First-principles data

Q: What does LAK give for HfZr2SeSTe4 [No. 8] (remark: doubtful: it includes the strain energy of another functional's geometry)?
A: The energy relative to the composition-weighted average of HfZr2Se2Te4 and HfZr2S2Te4 in their Cm forms is 0.998 meV/atom.